Computed values

Crystal  Case  Method  Remark  Calculated smallest direct gap [eV]
GeBiSbTe4  sheet, two layers, turned 180°, Te over Ge  hybrid DFT (HSE06)  doubtful: the gap is so narrow that the bands may be crossed or inverted  0.168